Simulation summary

Formula	Method	Nearest surface Hf distance from adsorbate Br [Å]	Length of the Br–H bond in the adsorbed state [Å]
HBr adsorbed on Si-terminated HfSi(210) (axes b < c < a)	rev-vdW-DF2	2.86	1.46